DFT results

Task: estimate the HSEsol result for K2Li2AsBr [R3m, no. 160].
Answer: calculated VBM–CBM gap 0.86 eV

Task: estimate the rev-vdW-DF2 result for PdNiGe2 [Pmn21, no. 31] (+2.25% (001) biaxial strain).
Answer: calculated VBM–CBM gap 0.00 eV

Task: estimate the B3LYP result for inverse perovskite Ba3PbO [Pm-3m, no. 221] (-1.6% (001) biaxial strain).
Answer: calculated VBM–CBM gap 0.55 eV

Task: estimate the HSE06@PBE result for a sheet of Sn2S3Se (+2% biaxial strain in its plane).
Answer: calculated VBM–CBM gap 1.90 eV